{"formula": "FeAlRh2O6", "sg": "R3", "xc": "r²SCAN+U", "share of a twist's cost that competing couplings take away [%]": 0.00}